First-principles data

solid Zn(hmds)2, molecular solid, space group: P21/c, formula units per primitive cell: 4 by rev-vdW-DF2 (remark: this method missed its lab check on differences between like compounds; probably too high, as the crystal has no thermal expansion or disorder; a very soft mode may overstate the entropy and pressure) -> sublimation entropy at 298 K and 1 bar 264 J/(mol K)